Simulation summary

crystal, system, functional, remark, ¹⁷O QCC (C_Q) [MHz], asymmetry parameter η of the electric field gradient tensor
amorphous-phase InGaZnO₄, "O atom (of a hydroxyl; neighbours Zn at 2.00 Å (which has 4 O), In at 2.17 Å (3 O); H at 0.976 Å; 0.98 Å from the defect) at interstitial H (charge -1; as a hydroxyl; nearest metals In at 2.6 Å, Zn at 2.6 Å, Ga at 2.7 Å, Ga at 2.8 Å and In at 3.0 Å)", HSE06 on r2SCAN geometries, "such values missed their lab check; a learned potential made the glass; metals trap two of the electrons, and in HSE06 such forms are almost never as stable as charge +1; includes a lasting rearrangement of the glass", 6.79, 0.70